Calculated properties

compound & system & functional & remark & log10 of the Arrhenius prefactor of the diffusivity in cm²/s for charge +1 between 100 and 400 °C \\
\hline
hydrogen interstitial (H_i) in amorphous In-Zn oxide with In:Zn = 2:1 & 168-atom sample no. 6 & HISS + transition-state theory with r²SCAN prefactors & a learned potential made the glass; the activation energy is too high, to judge by measurements; corrected for the glass's own relaxation & -1.6 \\